First-principles data

Compound, Symmetry, Functional, Remark, Formation energy [eV per atom]
Mn1 Zn4 Zr1, F-43m, HSE06, doubtful: it includes the strain energy of another functional's geometry, -0.05